| Compound | Symmetry | System | Functional | Remark | Result |
|---|---|---|---|---|---|
| ZnInGaO4 (IGZO) | R3m | B atom occupying a Ga lattice site (B_Ga) | r2SCAN with HSE06 band edges | - | highest stable charge 2 e; lowest stable charge 0.00 e |
| IrSi3Y | I4mm | r2SCAN structure | LAK + Boltzmann transport with a constant mean free path | not checked against measurements | transverse orbital magnetoresistance Δρ/ρ (averaged over three axes, with field times mean free path at 100 T nm) 0.86 %; transverse orbital magnetoresistance Δρ/ρ (averaged over three axes, with field times mean free path at 1000 T nm) 29 %; longitudinal orbital magnetoresistance Δρ/ρ (averaged over three axes, with field times mean free path at 100 T nm) 0.29 %; longitudinal orbital magnetoresistance Δρ/ρ (averaged over three axes, with field times mean free path at 1000 T nm) 9.4 % |
| CH3N(C)CH_ads on nickel (111) | - | - | r2SCAN+rVV10//rev-vdW-DF2 | the same calculation in rev-vdW-DF2 missed its lab check | formation energy (against CH4(g), NH3(g) and H2(g)) 4.60 eV |
| Al(CH3CH(CH2)CH3)2 → Al(CH3CH(CH2)CH3) + CH3CH(CH2)CH3 (all species adsorbed, RhAl(110), Al/Rh termination) | - | - | rev-vdW-DF2 | this method missed its lab check | activation barrier from the adsorbed reactant 0.39 eV |
| a free-standing (100) film of 6 cation layers cut from antipolar orthorhombic (Pbca) HfO2 | - | indexed on a 10.0 × 5.2 × 5.0 Å cell, in-plane lattice relaxed, with areas as cut, bare | one-shot HSE06 on r2SCAN+rVV10 orbitals and geometries | not checked against measurements; the k-mesh can miss a band edge | electron affinity (from the bulk band edge, mean of both faces) 2.64 eV |
| O-precovered Ru(0001) (0.25 ML, hcp sites, 2×2) | - | N atom (bonded to 2 C and Si, and to Ru of the surface) of intact adsorbed SiH3(NMe2), coverage 0.99 per nm² | RPBE ΔSCF on r2SCAN+rVV10 geometries | not checked against measurements; at best metastable, as a reacted form is lower | core-level N 1s binding-energy shift (relative to N bonded to 2 C and Si in gaseous SiH3(NMe2), after adding the adsorbate-free surface's work function) -0.17 eV |
| amorphous SiO2 surface with 4.1 OH nm⁻² | - | etch step (*O)2SiF2 + HF(g) → (*O)SiF3 + *OH (HF breaking the Si-O back bond), at a site where one Si atom starts bonded to F at 1.58, F at 1.58, O at 1.59, O at 1.61 Å, 1.45 nm² cell | ωB97M-V//r2SCAN+rVV10 with a CCSD(T) cluster correction | r2SCAN+rVV10 missed its lab check on barriers; one patch of a glass that a learned potential made; one site of one small amorphous model; the surface is metastable, as it has a lower form | activation barrier (from the adsorbed state) 0.98 eV; transition-state energy (relative to the separated reactants) 0.68 eV; reverse barrier 0.95 eV; overall barrier (largest rise from any state to a later one) 0.98 eV |
| gas-phase dissociative electron attachment e⁻ + InMe2(CH2SiMe3) → InMe2 + CH2SiMe3⁻ | - | - | r2SCAN-D4//ωB97X-D3(BJ) | not checked against measurements | thermochemical threshold energy at 0 K 1.81 eV |
| Mn⁺ + O2CH + 2e⁻ product channel in the electron ionization of gas-phase Mn(O2CH) | - | - | ωB97M-V//ωB97X-D3(BJ) | not checked against measurements | thermochemical threshold energy at 0 K 11.19 eV |
| HfO2 on SiO2 (both amorphous) | - | Si atom (bonded to 4 O at 1.60 to 1.65 Å; 3.4 Å from the defect's centre; 2.3 Å into the amorphous SiO2 from the interface) at interstitial H (charge +1; 2.1 Å into the amorphous SiO2 from the interface) in a stack | HSE06 ΔSCF | atoms' shifts narrowly missed their lab check; one small model of the interface; the frozen core made Si's shifts 12% too large in test molecules; not converged with the cell's size | core-level Si 2p binding-energy shift (relative to the mean line inside the amorphous SiO2 without the defect) 0.25 eV |
| 4H-SiC(0001), with one H on each top Si atom | - | etch step (*C)3SiH + CF3(g) → (*C)3Si• + CHF3(g) (CF3• taking H), 0.98 nm² cell | HSE06-D3(BJ)//r2SCAN+rVV10 | on the hexagonally stacked one of this polytype's two terraces | calculated gap of the thin slab with its surface states (before the step) 3.44 eV; highest occupied level of the slab (before the step, relative to vacuum) -6.51 eV; lowest unoccupied level of the slab (before the step, relative to vacuum) -3.07 eV; calculated gap of the thin slab with its surface states (at the transition state) 2.72 eV; calculated gap of the thin slab with its surface states (after the step, with any gaseous product gone) 2.20 eV; highest occupied level of the slab (after the step, with any gaseous product gone, relative to vacuum) -5.62 eV |
| monoclinic (P21/c) Hf0.5Zr0.5O2 with Sc on 6.25% of the cation sites and compensating vacancies on 1.56% of the O sites | - | clamped to the polar phase's (001) plane at +2% biaxial strain, in its own lowest orientation, one quasi-random Hf15Zr15Sc2O63 cell | DFT (LDA) | not checked against measurements | calculated band gap (counting any defect levels) 3.43 eV |